Simulation summary

With r²SCAN, we obtain for NaLaSn2O6 (I-42m) an E_form of -2.37 eV atom⁻¹. With MACE-MPA-0 (machine-learned potential), we obtain for IrCoNiSi₆ (P3m1) an E_form of -0.45 eV atom⁻¹. Calculations on Mo₂S₃Te (P3m1) with r2SCAN+D3(BJ) yield a lattice constant a of 3.254 Å, a c-axis lattice parameter of 12.75 Å, a ρ_calc of 5.902 g cm⁻³, a nearest-neighbor distance averaged over all atoms of 2.460 Å, a shortest center-to-vertex distance in the Mo coordination polyhedron of 2.401 Å and a longest Mo bond length in the first coordination shell of 2.696 Å. With LDA, we obtain for C40 vanadium disilicide (P6₄22) a N(E) within ~0.2 eV of E_F of 0.581 states/eV per atom. Calculations on Zr₂Sn₂S₇Se (P3m1) with r2SCAN+D3(BJ) yield a lattice constant a of 3.679 Å, a c-axis lattice parameter of 23.86 Å, a ρ_calc of 4.293 g cm⁻³, a nearest-neighbor distance averaged over all atoms of 2.577 Å, a shortest center-to-vertex distance in the Se coordination polyhedron of 2.683 Å and a longest Se bond length in the first coordination shell of 2.683 Å. Calculations on Pb₆C₅Ge (P3m1) with r2SCAN+rVV10 (remark: doubtful: it includes the strain energy of another functional's geometry) yield an E_form of 1.29 eV atom⁻¹. Calculations on VTaSi₂ (Pmmm) with PET-OMAD-S (machine-learned potential) yield a mean atomic volume of 14.1 Å³ per atom. Calculations on VWSe₅ (Pmn2₁) (P = 2.5 GPa) with PET-OMat-S (machine-learned potential) yield a mean atomic volume of 28.3 Å³ per atom. Calculations on Ta₅NbC₆ (P6̄) (P = 6 GPa) with rSCAN yield a N(E) within ~0.4 eV of E_F of 0.432 states/eV per atom. Calculations on AlBAs₂ (Cm) (under biaxial strain of +1.5% in the (001) plane) with GGA-PBEsol yield a longest As bond length in the first coordination shell of 2.625 Å and an ε_⊥ (normal to the (001) plane) of -0.953 %. Calculations on Ni₃HgC (Pm3̄m) with LDA yield a calculated energy gap of 0.00 eV. Calculations on TbY2FeGe2 (Pnma) with GGA-PBE yield an E_form of -0.64 eV atom⁻¹. With SCAN, we obtain for Mn2GaAlIn2 (P4mm) (remark: not the ground state) a N(E) within ~0.2 eV of E_F of 0.427 states/eV per atom, a spin polarization near the Fermi level of -25.89 % and a largest single-site spin moment (m_max) of 3.562 μB. With PBE+D3, we obtain for LaCeBr₆ (P6̄) a total magnetic moment per atom of 0.12 Bohr magnetons per atom. With GGA-PBE, we obtain for Mg₃ZnO₄ (P4/mmm) (-3.6% [001] uniaxial strain) a lattice constant a of 3.057 Å, a c-axis lattice parameter of 8.230 Å, a ρ_calc of 4.368 g cm⁻³, a nearest-neighbor distance averaged over all atoms of 2.050 Å, a shortest center-to-vertex distance in the O coordination polyhedron of 2.035 Å and a longest O bond length in the first coordination shell of 2.162 Å. With MACE-MPA-0 (machine-learned potential), we obtain for Mg₂TiGeO₆ (R3) a Voigt–Reuss–Hill shear modulus of 82.47 GPa, a Hill Young's modulus E_H of 210.5 GPa, a single-crystal elastic constant C11 of 281.0 GPa, a single-crystal elastic constant C12 of 118.6 GPa, a single-crystal elastic constant C13 of 83.08 GPa and a single-crystal elastic constant C33 of 282.0 GPa. With GGA-PBE, we obtain for rhombohedral barium titanate (under biaxial strain of -0.8% in the (0001) plane) a strain energy E_s of 1.687 meV atom⁻¹ and an avg. in-plane stress (+ = tension) of -2.357 GPa. Calculations on B2 TaRu with GGA-PBE yield a N(E) within ~0.2 eV of E_F of 1.535 states/eV per atom and a mean magnitude of the group velocity on the Fermi surface of 3.213 10⁵ m/s. With GGA-PBE, we obtain for a two-dimensional crystal of AlBP₂ a calculated min. direct gap of 1.787 eV. With HSE06@PBE, we obtain for thallium hexachlorostannate (Tl₂SnCl₆) (Fm3̄m) (under biaxial strain of -0.8% in the (110) plane) a calculated min. direct gap of 3.704 eV. With PBE+D3(BJ), we obtain for InNbS2Se2 (Pm) (-0.75% uniaxial strain along [001]) a longest Se bond length in the first coordination shell of 2.737 Å and a mean ε_trans of 0.103 %. With SevenNet-0 (machine-learned potential), we obtain for Ni3Si (Pm-3m) (on the lattice of Ni3Ge) (remark: without LO-TO splitting) a highest optical phonon frequency at Γ of 245 cm⁻¹. With GGA-PBEsol, we obtain for chromium niobate (CrNbO₄) (Cmcm) (remark: not the ground state) an E_form of -2.33 eV atom⁻¹. Calculations on CoFeNi₆ (Fm3̄m) with GGA-PBE yield a total magnetic moment per atom of 1.05 Bohr magnetons per atom.